Computed values

| formula | space group | system | functional | remark | result |
|---|---|---|---|---|---|
| cubic diamond (C) | - | Zn_C, charge -2, no free-carrier scattering, 1e20 defects/cm³ | HSE06 (partly with r2SCAN force constants) + T-matrix and Boltzmann transport | the same calculation in r2SCAN missed its lab check on dopants that give free carriers; from a small supercell, whose images affect the defect strongly | average phonon-defect scattering rate at 4 THz due to force-constant changes only 0.14 ns⁻¹; average phonon-defect scattering rate at 6 THz due to force-constant changes only 0.76 ns⁻¹; average phonon-defect scattering rate at 8 THz due to force-constant changes only 2.7 ns⁻¹; average phonon-defect scattering rate at 12 THz due to force-constant changes only 25 ns⁻¹; average phonon-defect scattering rate at 16 THz due to force-constant changes only 190 ns⁻¹; average phonon-defect scattering rate at 24 THz due to force-constant changes only 98 ns⁻¹ |
| P42/nmc tetragonal ZrO2 containing 6.25% silicon on the metal sites | - | clamped to the polar phase's (001) plane at -3% biaxial strain, in its own lowest orientation, one quasi-random Zr30Si2O64 cell | r2SCAN+rVV10 | the tetragonal cell is distorted, and is tetragonal only on average | Bader charge of Si (average) 3.31 e; Bader charge of Zr (average) 2.69 e; Bader charge of O (average) -1.36 e |
| Ge | Fd-3m | substitutional N on the Ge site at the (111) intrinsic stacking fault, charge 0, with its carrier, as in a heavily doped crystal, relative to its site in the bulk | r2SCAN (VASP) | not checked against measurements | site energy at 0.4 Å from the fault center (hexagonal stacking) -0.049 eV; site energy at 2.9 Å from the fault center (hexagonal stacking) 0.019 eV; E_site at d = 3.7 Å from the fault center (cubic layer) -0.046 eV; E_site at d = 10.3 Å from the fault center (cubic layer) 0.001 eV |
| monoclinic (P21/c) ZrO2 with La on 12.5% of the cation sites and Nb on 12.5% of the cation sites | - | stress-free, one quasi-random Zr24La4Nb4O64 cell | r2SCAN+rVV10 | - | ECN of La 6.6; mean bond length at La sites 2.358 Å; ECN of Zr 6.7; mean bond length at Zr sites 2.149 Å; ECN of Nb 6.3; mean bond length at Nb sites 2.042 Å |
| HfO2/SiO2 on Si0.5Ge0.5(001) strained to Si | - | Si atom (bonded to 2 Si at 2.36 to 2.37 Å and 2 Ge at 2.40 Å; 7.4 Å into the Si0.5Ge0.5 from the Si0.5Ge0.5/SiO2 interface at the channel's lower face) in a stack | r2SCAN ΔSCF on HSE06 geometries | atoms' shifts narrowly missed their lab check; one small model of the interface; the alloy is an ordered stand-in; the frozen core made Si's shifts 12% too large in test molecules | Si 2p CLS vs. mean BE inside Si0.5Ge0.5 0.07 eV |
| diamond-structure Ge (Fd-3m) in which B replaces 1.85% of the atoms (N_B = 8.1×10²⁰ cm⁻³) | - | periodic array of neutral dopants, at the undoped r2SCAN lattice, no spin-orbit coupling, conduction band edge taken at L | r2SCAN | not checked against measurements | number of free holes per dopant atom 1 |
| single Al impurity atom in glassy SiO2 with 1 OH group to 6 Si | - | charge +1, Fermi level at mid-gap, mean over cells' lowest sites | DD-PBE0 on r2SCAN geometries | not checked against measurements; the glass is a bond-switching model; the glass settled further in some cells | dissolution energy with respect to a free Al atom -5.35 eV |
| FE o-phase HfO2 (Pca2_1) containing substitutional Al (12.5% of cations, filling adjacent bc cation planes in turn) and compensating O vacancies (3.12% of O sites) | - | stress-free, Hf28Al4O62 cell | r2SCAN+rVV10 | - | ⟨ε^S⟩, static relative permittivity 22.9; ε11^S (static, a = long axis) 17.8; εb at fixed strain (static) 23.8; κ along the polar axis c (static, fixed strain) 27.1 |
| reaction Me-amd* → CH3NC(CH3)NCH2* + H* on Al-terminated RuAl(100) | - | Me-amd: N,N'-dimethylacetamidinate | r2SCAN+rVV10//rev-vdW-DF2 | not checked against measurements | reaction energy for separately adsorbed reactants and products 0.69 eV |
| H_i near the a-ZrO2/a-Al2O3 interface | - | 0.6 Å into the amorphous Al2O3 from interface 1, bonded to 1 O at charge +1, bonded to 2 Zr at charge -1 | HISS | one site in one model; a metastable level in HSE06; the same calculation in HSE06 missed its lab check | thermodynamic charge-state transition energy (0/-1) measured from the valence band top of amorphous ZrO2 2.65 eV |
| gas-phase reaction between MoO2Cl2 and NH3 yielding the addition product Mo(NH2O)(OH)Cl2 | - | - | PW6B95-D3(BJ)//ωB97X-D3(BJ) | not checked against measurements | activation enthalpy at 298 K relative to the separated reactants on the triplet surface 309.3 kJ mol⁻¹ |
| gaseous Ni(C2H4) | - | name: (ethylene)nickel | ωB97X-D3(BJ) | - | zero-point energy 1.438 eV; lowest harmonic wavenumber ν̃_min 495 cm^-1; highest normal-mode frequency (harmonic) 3194 cm^-1 |
| polar orthorhombic (Pca21) Hf0.5Zr0.5O2 with Ca on 3.12% of the cation sites and compensating vacancies on 1.56% of the O sites | - | (001) film at -1% biaxial strain, one quasi-random Zr16Hf15CaO63 cell, uniform polarization reversal with the polar and spacer layers swapping roles | HSE06 on r2SCAN+rVV10 geometries | not checked against measurements | barrier height for polarization switching 54.4 meV per formula unit |
| atomic carbon adsorbed as a layer on Co/Si-terminated CoSi(100) | - | 1.17 nm² cell | rev-vdW-DF2 | the surface itself rearranges | work function for an areal density of 6.8 adsorbates per nm² 4.91 eV; average QTAIM (Bader) charge per adsorbate at 6.8 nm⁻² -1.56 e; work function for an areal density of 8.5 adsorbates per nm² 4.83 eV; average QTAIM (Bader) charge per adsorbate at 8.5 nm⁻² -1.61 e |
| non-crystalline SiO2 with 4.1 surface OH groups per square nanometer | - | reaction O-H* + Ru(tmm)(CO)3 → O-Ru(CO)3(tmm·H)* (Ru(tmm)(CO)3 = tricarbonyl(trimethylenemethane)ruthenium) at a full inhibitor layer of methanesulfonic acid (bound by MeSO3H + OH* → CH3SO3* + H2O; 3.4 per nm²), less one molecule per cell,, 1.45 nm² cell | rev-vdW-DF2//r2SCAN+rVV10 | not checked against measurements; one patch of a glass that a learned potential made; the slab has a lower form | reaction energy to the adsorbed products, relative to the separated reactants 0.12 eV |
| gas-phase oxidative addition of CH3CH2I to RhCl(PF3)2 to form Rh(C2H5)ClI(PF3)2 | - | - | transition-state theory with Eckart tunneling on r2SCAN-D4//ωB97X-D3(BJ) | the same calculation in ωB97M-V missed its lab check on rates; may be far slower at low pressure; backside and radical paths weren't searched | log₁₀[k∞(100 °C)/(cm³ molec⁻¹ s⁻¹)] -13.6; log₁₀[k∞(200 °C)/(cm³ molec⁻¹ s⁻¹)] -14.0; log₁₀[k∞(300 °C)/(cm³ molec⁻¹ s⁻¹)] -14.2; log₁₀[k∞(400 °C)/(cm³ molec⁻¹ s⁻¹)] -14.4 |